Q: What does binary-encounter-Bethe (BEB) theory on Hartree-Fock orbitals with an ωB97M-V threshold give for gaseous ZnCl(NC4H8) (name: chloro(pyrrolidino)zinc) (remark: not checked against measurements)?
A: The electron-impact TICS at 70 eV is 17.6 Å², the electron-impact TICS at 100 eV is 17.3 Å², the electron-impact TICS at 200 eV is 14.1 Å², the electron-impact TICS at 500 eV is 8.56 Å² and the electron-impact TICS at 1000 eV is 5.31 Å².

Q: What does binary-encounter-Bethe (BEB) theory on Hartree-Fock orbitals with an ωB97M-V threshold give for gaseous BCl2(NEt2) (name: dichloro(diethylamino)borane) (remark: not checked against measurements)?
A: The electron-impact TICS at 70 eV is 19.8 Å², the electron-impact TICS at 100 eV is 19.4 Å², the electron-impact TICS at 200 eV is 15.4 Å², the electron-impact TICS at 500 eV is 8.98 Å² and the electron-impact TICS at 1000 eV is 5.43 Å².

Task: estimate the binary-encounter-Bethe (BEB) theory on Hartree-Fock orbitals with an ωB97M-V threshold result for gaseous MoMeCl2 (name: dichloro(methyl)molybdenum) (remark: not checked against measurements; Hartree-Fock's electronic state may differ from DFT's).
Answer: electron-impact TICS at 70 eV 13.5 Å², electron-impact TICS at 100 eV 13.1 Å², electron-impact TICS at 200 eV 10.3 Å², electron-impact TICS at 500 eV 6.04 Å² and electron-impact TICS at 1000 eV 3.65 Å²

Task: estimate the binary-encounter-Bethe (BEB) theory on Hartree-Fock orbitals with an ωB97M-V threshold result for gaseous MoF2Cl2 (name: dichlorodifluoromolybdenum) (remark: not checked against measurements; Hartree-Fock's electronic state may differ from DFT's).
Answer: electron-impact TICS at 70 eV 11.2 Å², electron-impact TICS at 100 eV 11.3 Å², electron-impact TICS at 200 eV 9.47 Å², electron-impact TICS at 500 eV 5.84 Å² and electron-impact TICS at 1000 eV 3.62 Å²

Task: estimate the binary-encounter-Bethe (BEB) theory on Hartree-Fock orbitals with an ωB97M-V threshold result for gaseous AlMe3(SMe2) (name: (dimethyl sulfide)trimethylaluminium) (remark: not checked against measurements).
Answer: electron-impact TICS at 70 eV 21.9 Å², electron-impact TICS at 100 eV 20.9 Å², electron-impact TICS at 200 eV 16.1 Å², electron-impact TICS at 500 eV 9.20 Å² and electron-impact TICS at 1000 eV 5.52 Å²

Task: estimate the binary-encounter-Bethe (BEB) theory on Hartree-Fock orbitals with an ωB97M-V threshold result for gaseous PtBr2(CO)2 (name: dibromodicarbonylplatinum) (remark: not checked against measurements; Hartree-Fock's electronic state may differ from DFT's).
Answer: electron-impact TICS at 70 eV 17.7 Å², electron-impact TICS at 100 eV 17.3 Å², electron-impact TICS at 200 eV 13.9 Å², electron-impact TICS at 500 eV 8.26 Å² and electron-impact TICS at 1000 eV 5.04 Å²

Q: What does binary-encounter-Bethe (BEB) theory on Hartree-Fock orbitals with an ωB97M-V threshold give for gaseous TaCl5(PMe3) (name: pentachloro(trimethylphosphine)tantalum) (remark: not checked against measurements; Hartree-Fock's electronic state may differ from DFT's)?
A: The electron-impact TICS at 70 eV is 30.2 Å², the electron-impact TICS at 100 eV is 29.2 Å², the electron-impact TICS at 200 eV is 22.8 Å², the electron-impact TICS at 500 eV is 13.2 Å² and the electron-impact TICS at 1000 eV is 7.94 Å².

Q: What does binary-encounter-Bethe (BEB) theory on Hartree-Fock orbitals with an ωB97M-V threshold give for gaseous RhMe(CO)2 (name: dicarbonyl(methyl)rhodium) (remark: not checked against measurements; Hartree-Fock's electronic state may differ from DFT's)?
A: The electron-impact TICS at 70 eV is 13.5 Å², the electron-impact TICS at 100 eV is 13.6 Å², the electron-impact TICS at 200 eV is 11.4 Å², the electron-impact TICS at 500 eV is 7.00 Å² and the electron-impact TICS at 1000 eV is 4.32 Å².

Task: estimate the binary-encounter-Bethe (BEB) theory on Hartree-Fock orbitals with an ωB97M-V threshold result for gaseous Hf(OiPr)4 (name: tetraisopropoxohafnium) (remark: not checked against measurements; Hartree-Fock's electronic state may differ from DFT's).
Answer: electron-impact TICS at 70 eV 41.0 Å², electron-impact TICS at 100 eV 40.7 Å², electron-impact TICS at 200 eV 33.1 Å², electron-impact TICS at 500 eV 19.8 Å² and electron-impact TICS at 1000 eV 12.1 Å²

Task: estimate the binary-encounter-Bethe (BEB) theory on Hartree-Fock orbitals with an ωB97M-V threshold result for gaseous As(SH) (name: (sulfanyl)arsenic) (remark: not checked against measurements).
Answer: electron-impact TICS at 70 eV 8.07 Å², electron-impact TICS at 100 eV 7.41 Å², electron-impact TICS at 200 eV 5.40 Å², electron-impact TICS at 500 eV 2.96 Å² and electron-impact TICS at 1000 eV 1.75 Å²

Q: What does binary-encounter-Bethe (BEB) theory on Hartree-Fock orbitals with an ωB97M-V threshold give for gaseous Te(SiMe3)Cl (name: chloro(trimethylsilyl)tellurium) (remark: not checked against measurements)?
A: The electron-impact TICS at 70 eV is 20.0 Å², the electron-impact TICS at 100 eV is 18.9 Å², the electron-impact TICS at 200 eV is 14.3 Å², the electron-impact TICS at 500 eV is 8.12 Å² and the electron-impact TICS at 1000 eV is 4.84 Å².

Q: What does binary-encounter-Bethe (BEB) theory on Hartree-Fock orbitals with an ωB97M-V threshold give for gaseous YEtCl2 (name: dichloro(ethyl)yttrium) (remark: not checked against measurements; Hartree-Fock's electronic state may differ from DFT's)?
A: The electron-impact TICS at 70 eV is 15.9 Å², the electron-impact TICS at 100 eV is 15.3 Å², the electron-impact TICS at 200 eV is 11.9 Å², the electron-impact TICS at 500 eV is 6.88 Å² and the electron-impact TICS at 1000 eV is 4.14 Å².

Q: What does binary-encounter-Bethe (BEB) theory on Hartree-Fock orbitals with an ωB97M-V threshold give for gaseous CoF(NH2) (name: amidofluorocobalt) (remark: not checked against measurements; Hartree-Fock's electronic state may differ from DFT's)?
A: The electron-impact TICS at 70 eV is 6.10 Å², the electron-impact TICS at 100 eV is 6.36 Å², the electron-impact TICS at 200 eV is 5.75 Å², the electron-impact TICS at 500 eV is 3.83 Å² and the electron-impact TICS at 1000 eV is 2.46 Å².

Q: What does binary-encounter-Bethe (BEB) theory on Hartree-Fock orbitals with an ωB97M-V threshold give for gaseous SiH2(OSiH3) (name: dihydrido(siloxo)silicon) (remark: not checked against measurements)?
A: The electron-impact TICS at 70 eV is 9.11 Å², the electron-impact TICS at 100 eV is 8.71 Å², the electron-impact TICS at 200 eV is 6.73 Å², the electron-impact TICS at 500 eV is 3.87 Å² and the electron-impact TICS at 1000 eV is 2.32 Å².

Task: estimate the binary-encounter-Bethe (BEB) theory on Hartree-Fock orbitals with an ωB97M-V threshold result for gaseous Fe(CO)2(NO)2 (name: dicarbonyldinitrosyliron) (remark: not checked against measurements; its ionization threshold is unsure; Hartree-Fock's electronic state may differ from DFT's; spin-contaminated).
Answer: electron-impact TICS at 70 eV 11.8 Å², electron-impact TICS at 100 eV 12.5 Å², electron-impact TICS at 200 eV 11.3 Å², electron-impact TICS at 500 eV 7.38 Å² and electron-impact TICS at 1000 eV 4.69 Å²

Q: What does binary-encounter-Bethe (BEB) theory on Hartree-Fock orbitals with an ωB97M-V threshold give for gaseous La(SMe)3 (name: tris(methanethiolato)lanthanum) (remark: not checked against measurements; Hartree-Fock's electronic state may differ from DFT's)?
A: The electron-impact TICS at 70 eV is 25.3 Å², the electron-impact TICS at 100 eV is 23.9 Å², the electron-impact TICS at 200 eV is 18.1 Å², the electron-impact TICS at 500 eV is 10.3 Å² and the electron-impact TICS at 1000 eV is 6.13 Å².

Q: What does binary-encounter-Bethe (BEB) theory on Hartree-Fock orbitals with an ωB97M-V threshold give for gaseous Co(MeCp)H (name: hydrido(methylcyclopentadienyl)cobalt) (remark: not checked against measurements; its ionization threshold is unsure; Hartree-Fock's electronic state may differ from DFT's)?
A: The electron-impact TICS at 70 eV is 16.1 Å², the electron-impact TICS at 100 eV is 15.9 Å², the electron-impact TICS at 200 eV is 13.0 Å², the electron-impact TICS at 500 eV is 7.88 Å² and the electron-impact TICS at 1000 eV is 4.87 Å².

Task: estimate the binary-encounter-Bethe (BEB) theory on Hartree-Fock orbitals with an ωB97M-V threshold result for gaseous ReOCl (name: chlorooxorhenium) (remark: not checked against measurements; Hartree-Fock's electronic state may differ from DFT's).
Answer: electron-impact TICS at 70 eV 8.88 Å², electron-impact TICS at 100 eV 8.75 Å², electron-impact TICS at 200 eV 7.12 Å², electron-impact TICS at 500 eV 4.27 Å² and electron-impact TICS at 1000 eV 2.62 Å²

Task: estimate the binary-encounter-Bethe (BEB) theory on Hartree-Fock orbitals with an ωB97M-V threshold result for gaseous ZrF3(NMe2) (name: (dimethylamido)trifluorozirconium) (remark: not checked against measurements; Hartree-Fock's electronic state may differ from DFT's).
Answer: electron-impact TICS at 70 eV 12.7 Å², electron-impact TICS at 100 eV 13.1 Å², electron-impact TICS at 200 eV 11.4 Å², electron-impact TICS at 500 eV 7.20 Å² and electron-impact TICS at 1000 eV 4.50 Å²

Q: What does binary-encounter-Bethe (BEB) theory on Hartree-Fock orbitals with an ωB97M-V threshold give for gaseous AlCl2(dmp) (name: dichloro(3-dimethylaminopropyl)aluminium) (remark: not checked against measurements)?
A: The electron-impact TICS at 70 eV is 23.3 Å², the electron-impact TICS at 100 eV is 22.6 Å², the electron-impact TICS at 200 eV is 17.7 Å², the electron-impact TICS at 500 eV is 10.3 Å² and the electron-impact TICS at 1000 eV is 6.22 Å².

Task: estimate the binary-encounter-Bethe (BEB) theory on Hartree-Fock orbitals with an ωB97M-V threshold result for gaseous GeF2(NH2) (name: amidodifluorogermanium) (remark: not checked against measurements).
Answer: electron-impact TICS at 70 eV 6.59 Å², electron-impact TICS at 100 eV 6.81 Å², electron-impact TICS at 200 eV 5.91 Å², electron-impact TICS at 500 eV 3.73 Å² and electron-impact TICS at 1000 eV 2.33 Å²

Q: What does binary-encounter-Bethe (BEB) theory on Hartree-Fock orbitals with an ωB97M-V threshold give for gaseous V(iPr)Cl3 (name: trichloro(isopropyl)vanadium) (remark: not checked against measurements; Hartree-Fock's electronic state may differ from DFT's)?
A: The electron-impact TICS at 70 eV is 20.2 Å², the electron-impact TICS at 100 eV is 19.6 Å², the electron-impact TICS at 200 eV is 15.5 Å², the electron-impact TICS at 500 eV is 9.11 Å² and the electron-impact TICS at 1000 eV is 5.52 Å².

Task: estimate the binary-encounter-Bethe (BEB) theory on Hartree-Fock orbitals with an ωB97M-V threshold result for gaseous RuH (name: ruthenium monohydride) (remark: not checked against measurements; its ionization threshold is unsure; Hartree-Fock's electronic state may differ from DFT's).
Answer: electron-impact TICS at 70 eV 6.61 Å², electron-impact TICS at 100 eV 6.35 Å², electron-impact TICS at 200 eV 5.06 Å², electron-impact TICS at 500 eV 3.02 Å² and electron-impact TICS at 1000 eV 1.84 Å²

Task: estimate the binary-encounter-Bethe (BEB) theory on Hartree-Fock orbitals with an ωB97M-V threshold result for gaseous Al2Me6 (name: trimethylaluminium dimer) (remark: not checked against measurements).
Answer: electron-impact TICS at 70 eV 23.7 Å², electron-impact TICS at 100 eV 22.7 Å², electron-impact TICS at 200 eV 17.5 Å², electron-impact TICS at 500 eV 10.0 Å² and electron-impact TICS at 1000 eV 6.02 Å²

Task: estimate the binary-encounter-Bethe (BEB) theory on Hartree-Fock orbitals with an ωB97M-V threshold result for gaseous SnF2(NH2) (name: amidodifluorotin) (remark: not checked against measurements).
Answer: electron-impact TICS at 70 eV 7.14 Å², electron-impact TICS at 100 eV 7.31 Å², electron-impact TICS at 200 eV 6.26 Å², electron-impact TICS at 500 eV 3.92 Å² and electron-impact TICS at 1000 eV 2.44 Å²

Q: What does binary-encounter-Bethe (BEB) theory on Hartree-Fock orbitals with an ωB97M-V threshold give for gaseous MoO2Me (name: methyldioxomolybdenum) (remark: not checked against measurements; Hartree-Fock's electronic state may differ from DFT's)?
A: The electron-impact TICS at 70 eV is 9.35 Å², the electron-impact TICS at 100 eV is 9.45 Å², the electron-impact TICS at 200 eV is 7.95 Å², the electron-impact TICS at 500 eV is 4.89 Å² and the electron-impact TICS at 1000 eV is 3.03 Å².

Task: estimate the binary-encounter-Bethe (BEB) theory on Hartree-Fock orbitals with an ωB97M-V threshold result for gaseous Ga(OAc)2 (name: bis(acetato)gallium) (remark: not checked against measurements).
Answer: electron-impact TICS at 70 eV 15.5 Å², electron-impact TICS at 100 eV 15.8 Å², electron-impact TICS at 200 eV 13.6 Å², electron-impact TICS at 500 eV 8.55 Å² and electron-impact TICS at 1000 eV 5.38 Å²

Q: What does binary-encounter-Bethe (BEB) theory on Hartree-Fock orbitals with an ωB97M-V threshold give for gaseous HfPh(OMe)3 (name: trimethoxo(phenyl)hafnium) (remark: not checked against measurements; Hartree-Fock's electronic state may differ from DFT's)?
A: The electron-impact TICS at 70 eV is 29.2 Å², the electron-impact TICS at 100 eV is 28.8 Å², the electron-impact TICS at 200 eV is 23.4 Å², the electron-impact TICS at 500 eV is 14.0 Å² and the electron-impact TICS at 1000 eV is 8.52 Å².

Task: estimate the binary-encounter-Bethe (BEB) theory on Hartree-Fock orbitals with an ωB97M-V threshold result for gaseous In(hfac) (name: (hexafluoroacetylacetonato)indium) (remark: not checked against measurements).
Answer: electron-impact TICS at 70 eV 17.5 Å², electron-impact TICS at 100 eV 18.6 Å², electron-impact TICS at 200 eV 16.8 Å², electron-impact TICS at 500 eV 11.1 Å² and electron-impact TICS at 1000 eV 7.05 Å²

Task: estimate the binary-encounter-Bethe (BEB) theory on Hartree-Fock orbitals with an ωB97M-V threshold result for gaseous SnH3(tBu) (name: (tert-butyl)trihydridotin) (remark: not checked against measurements).
Answer: electron-impact TICS at 70 eV 15.7 Å², electron-impact TICS at 100 eV 15.0 Å², electron-impact TICS at 200 eV 11.5 Å², electron-impact TICS at 500 eV 6.60 Å² and electron-impact TICS at 1000 eV 3.96 Å²

Q: What does binary-encounter-Bethe (BEB) theory on Hartree-Fock orbitals with an ωB97M-V threshold give for gaseous SnCpCl3 (name: trichloro(cyclopentadienyl)tin) (remark: not checked against measurements)?
A: The electron-impact TICS at 70 eV is 22.4 Å², the electron-impact TICS at 100 eV is 21.6 Å², the electron-impact TICS at 200 eV is 16.8 Å², the electron-impact TICS at 500 eV is 9.71 Å² and the electron-impact TICS at 1000 eV is 5.85 Å².

Q: What does binary-encounter-Bethe (BEB) theory on Hartree-Fock orbitals with an ωB97M-V threshold give for gaseous SMe (name: methanethiyl radical) (remark: not checked against measurements)?
A: The electron-impact TICS at 70 eV is 6.60 Å², the electron-impact TICS at 100 eV is 6.26 Å², the electron-impact TICS at 200 eV is 4.78 Å², the electron-impact TICS at 500 eV is 2.72 Å² and the electron-impact TICS at 1000 eV is 1.62 Å².